V2SiS4 [#227] was studied in HSE06, where its theoretical direct band gap equals 1.71 eV.
TcSi3 [C2/c] was studied in r2SCAN, where its net magnetization equals 0.00 Bohr magnetons per atom.
LiMnOs3 [#164] was studied in r2SCAN (remark: the magnetic order is undecided), where its maximum magnetic moment on an individual atom equals 3.82 μ_B, its saturation magnetisation μ_0M_s equals 0.00 T, its spin polarization ratio at the Fermi energy (absolute value) equals 0.00 % and its energy gain of the FM state over the most stable alternative spin configuration equals -53 meV per magnetic atom.
MgCd2FeSn2O8 [#26] was studied in r²SCAN+U, where its density ρ equals 6.87 g cm⁻³ and its energy relative to competing phases equals 64 meV/atom.
bismuth oxide (Bi2O3) [#8] was studied in r²SCAN+rVV10, where its net magnetization equals 0.00 Bohr magnetons per atom.
Within PBEsol, Pt4Ge [P4/mbm] is found to have a net magnetization of 0.00 Bohr magnetons per atom.
Within r2SCAN, La2Er2Mg2InAl [#115] is found to have a shear modulus G of 30 GPa and a modulus of elasticity of 76 GPa.
Within r2SCAN, MgInAlO4 [#91] is found to have a density ρ of 5.04 g cm⁻³ and a cohesive energy of 5.36 eV atom⁻¹.